DFT results

When Sr2Pt(OH)2S2 (C2/m, No. 12) is calculated with r2SCAN, the density is 4.86 g/cm³, the energy above competing phases is 78 meV/atom and the cohesive energy is 4.52 eV/atom.
We ran r2SCAN+rVV10 on ordered In0.25Al0.75S (P63/mmc, No. 194) and found that its bulk modulus is 34 GPa.
We ran the study of a defect (r2SCAN+rVV10, against HSE06's band edges) on sulfur-site phosphorus in ordered CaSe0.5S0.5 (R-3m, No. 166) and found that its defect's formation energy in mid-gap, under the growth that favours it is 0.66 eV.
We ran r2SCAN+rVV10 on Ag2Hg2NiF18 (P-3, No. 147) and found that its shear modulus is 9 GPa and its Young's modulus is 23 GPa.
When Li7CuSi4O12 (P1) is calculated with r2SCAN, the hole self-trapping energy is 1.16 eV and the depth of the self-trapped hole's level is 2.35 eV.
We ran HSE06 on hexagonal samaria (P-3m1, No. 164) (remark: 4f levels left out) and found that its calculated least direct gap is 5.91 eV. In the lab, Sm2O3 (cubic, Ia-3) shows a band gap of 5.0 eV.
When a (3-2-11)-oriented surface of Th2Rh12As7 (P-3, No. 147) is calculated with r2SCAN, the surface energy is 1.30 J/m².
We ran r2SCAN+rVV10 on Ba2BiInSeS4 (Cmc21, No. 36) and found that its density is 5.36 g/cm³ and its cohesive energy is 4.25 eV/atom.
When Y2SnTe (R-3m, No. 166) is calculated with r2SCAN, the density is 5.82 g/cm³, the energy above competing phases is 10 meV/atom, the cohesive energy is 4.71 eV/atom and the states at Fermi level is 0.15 per eV per atom.
When Sr-åkermanite (strontium magnesium disilicate) (P-421m, No. 113) is calculated with HSE06, the calculated least direct gap is 6.68 eV.
We ran r2SCAN on a (0001)-oriented surface of HfTaAuN (P-3m1, No. 164) and found that its adsorption energy of whole H2O in r2SCAN is -0.30 eV.
We ran an optimally tuned hybrid (PBE-based) on CsGaSe2-mC64 and found that its tuned share of exact exchange at short range is 35.7 % and its spread of the Wannier function that it's tuned on is 2.44 Å².